DFT results

Crystal, Case, Theory, Remark, "Core-level C 1s binding-energy shift (relative to C bonded to H and 2 C in gaseous thiophene, after adding the adsorbate-free surface's work function) [eV]"
bare TiN(100) surface, "C atom (bonded to H and 2 C, and to Ti of the surface; one of 2 alike) of intact adsorbed thiophene, at a coverage of 0.86/nm²", RPBE ΔSCF on r²SCAN+rVV10 geometries, not checked against measurements, -3.21